First-principles data

1. initially bare Cu(111), then modified (added Cl: 9.1 per nm²), recoil ejection of Cl from the surface, kick along the outward normal to the Cl atom, which has 3 Cl-Cu bonds to the surface and is outermost, 0.66 nm² cell at 0 K: r2SCAN molecular dynamics (remark: not checked against measurements) estimated outward kinetic energy of the ejected Cl atom after a recoil of 3.021 eV 0.15 eV, estimated outward kinetic energy of the ejected Cl atom after a recoil of 4.025 eV 1.20 eV
2. amorphous HfO2 with 6.7 OH per nm², then modified (added HCl: 0.8 per nm²), recoil ejection of Cl from the surface, kick along the outward normal to the Cl atom, which has 1 Cl-Hf bond to the surface and lies 1.27 Å below the highest atom, 1.19 nm² cell at 0 K: r2SCAN molecular dynamics (remark: not checked against measurements; it probably comes clear as an ion, and the cost of making it neutral is counted; a learned potential made the glass) estimated outward kinetic energy of the ejected Cl atom after a recoil of 6.928 eV 0.40 eV